Q: What does DFT-PBEsol give for TaW2N3 [P-6m2]?
A: The density of states within about 0.2 eV of the Fermi level is 0.409 states/eV per atom, the shear modulus (Hill average) is 192.7 GPa, the Young's modulus (Hill average) is 496.3 GPa, the elastic constant C11 is 673.3 GPa, the elastic constant C12 is 189.6 GPa and the elastic constant C13 is 262.7 GPa.

Task: estimate the PBEsol on HSE06 bands + spin-orbit coupling result for Sc2AlN3 [P-3m1].
Answer: electron mobility at 300 K (mean over directions) 584.9 cm²/(V s), electron mobility at 300 K (in the basal plane) 589.8 cm²/(V s), electron mobility at 300 K (along c) 575.0 cm²/(V s), hole mobility at 300 K (mean over directions) 385.1 cm²/(V s), hole mobility at 300 K (in the basal plane) 251.8 cm²/(V s) and hole mobility at 300 K (along c) 651.6 cm²/(V s)

Q: What does DFT-r2SCAN give for fluorite-type LaH2 [Fm-3m] (+0.5% biaxial strain in the (001) plane)?
A: The resistivity times mean free path, ρλ (in the basal plane) is 17.54 10⁻¹⁶ Ω m², the resistivity times mean free path, ρλ (along c) is 17.13 10⁻¹⁶ Ω m², the energy relative to the unstrained cell is 0.229 meV/atom and the mean in-plane stress, positive in tension is 0.469 GPa.

Task: estimate the DFT-PBEsol result for RuIr [P-3m1].
Answer: resistivity from phonons at 300 K (in the basal plane) 7.648 μΩ cm, resistivity from phonons at 300 K (along c) 9.248 μΩ cm, electron-phonon coupling constant λ 0.416 and electrons' mean free path at 300 K 7.248 nm

Task: estimate the DFT-PBEsol result for ordered Zn0.5Hg0.5S [P-4m2].
Answer: shear modulus (Hill average) 23.34 GPa, Young's modulus (Hill average) 62.93 GPa, highest zone-centre vibration of the computed cell 299.0 cm⁻¹, energy of mixing from ZnS and HgS in the F-43m structure 18.27 meV/atom, Poisson's ratio (Hill average) 0.348 and longitudinal speed of sound in a polycrystal 4.024 km/s

Task: estimate the DFT-PBE result for Y3TiN4 [Pm-3m].
Answer: bulk modulus 176 GPa

Q: What does DFT-r2SCAN give for V2MoB6 [R-3m] (remark: doubtful: it includes the strain energy of another functional's geometry)?
A: The energy of mixing from VB2 and MoB2 in the P6/mmm structure is 3.402 meV/atom.

Task: estimate the DFT-PBEsol result for Y2AsP [P4/mmm].
Answer: shear modulus (Hill average) 58.62 GPa, Young's modulus (Hill average) 143.6 GPa, highest zone-centre vibration of the computed cell 255.1 cm⁻¹, energy of mixing from YAs and YP in the Fm-3m structure 9.637 meV/atom, Poisson's ratio (Hill average) 0.225 and longitudinal speed of sound in a polycrystal 5.661 km/s

Q: What does DFT-PBEsol give for W2AlN [P63/mmc]?
A: The density is 13.42 g/cm³, the mean distance to the nearest neighbour is 2.321 Å, the lattice constant a is 2.812 Å, the lattice constant c is 14.77 Å and the mean distance from the W site to its 3 nearest neighbours is 2.168 Å.

Q: What does DFT (LDA) give for PbHgO2 [R-3m]?
A: The calculated band gap is 1.0 eV.

Q: What does DFT-HSE06 give for Cs2PbCl6 [Fm-3m] (-2.4% equibiaxial strain in (001))?
A: The calculated band gap is 2.4 eV.

Task: estimate the MACE-MPA-0 (machine-learned potential) result for Ta2VTiC2 [P3m1].
Answer: formation energy -0.6 eV/atom